Computed values

With r2SCAN-D4//ωB97X-D3(BJ), we obtain for the gas-phase reaction between GeCl₄ and SiCl₃ yielding GeCl₃ and SiCl₄ by abstraction (remark: the same calculation in ωB97M-V missed its lab check on activation energies) an enthalpy of activation at 298 K (doublet pathway, from separated reactants) of 6.2 kJ/mol.
Calculations on the gas-phase reaction Mo(MeCp)(CO)2(NO) + SiH(NH2)3 → MoH(CO)2(NO) + Si(NH2)3(cyclo[C(CH3)CHCHCHCH]) (second reactant: a molecular model of a hydride on nitride; surface modeled: silicon nitride) with ωB97M-V//ωB97X-D3(BJ) (remark: not checked against measurements; the saddle lies below the separated products; another of the model's groups binds in the highest saddle, which may lie too low) yield an activation enthalpy at 298 K relative to the separated reactants on the singlet surface of 153.5 kJ/mol.
With r2SCAN-D4//ωB97X-D3(BJ), we obtain for the gas-phase abstraction Ni(EtCp)2 + H → Ni(cyclo[C(CHCH3)CHCHCHCH])(EtCp) + H2 (remark: the same calculation in ωB97M-V missed its lab check on activation energies) an enthalpy of activation at 298 K (doublet pathway, from separated reactants) of -3.4 kJ/mol.
Calculations on the gas-phase oxidative addition Ru(Me-amd)2(CO) + NH3 → RuH(Me-amd)2(NH2)(CO) (Me-amd: N,N'-dimethylacetamidinate) with PW6B95-D3(BJ)//ωB97X-D3(BJ) (remark: the same calculation in ωB97M-V missed its lab check on activation energies) yield an activation enthalpy at 298 K relative to the separated reactants on the singlet surface of 95.7 kJ/mol.
With PBE0-D3(BJ), we obtain for the gas-phase reaction CH3OH → HCHO + H2 (remark: the same calculation in ωB97M-V missed its lab check on main-group barriers) a single-step activation enthalpy at 298 K of 361.0 kJ/mol and an Eyring activation entropy at 298 K and 1 bar (single step) of -5 J/(mol K).
Calculations on the gas-phase reaction Rh(allyl)(C2H4)2 + H2 → RhH(C2H4)2 + propene with CCSD(T)//PBE0-D3(BJ) (remark: not checked against measurements; the saddle lies below the separated products; oxidative addition wasn't searched) yield a Δ‡H (one step, 298 K, from separated reactants) of 40.4 kJ/mol.
Calculations on the gas-phase reaction Si(CH3)3(NHSi(CH3)3) + Si(NH2)4 → Si(CH3)3(NHSi(NH2)3) + Si(CH3)3(NH2) (second reactant: a molecular model of an amino group; surface modeled: silicon nitride) with ωB97M-V//ωB97X-D3(BJ) (remark: not checked against measurements) yield an activation enthalpy at 298 K relative to the separated reactants on the singlet surface of 159.3 kJ/mol.
With PBE0-D3(BJ), we obtain for the gas-phase reaction P(OtBu)3 → P(OH)(OtBu)2 + Me2C=CH2 (remark: not checked against measurements) a single-step enthalpy barrier at 298 K of 201.8 kJ/mol and an entropy change from reactants to transition state at 298 K and 1 bar, one step of 18 J/(mol K).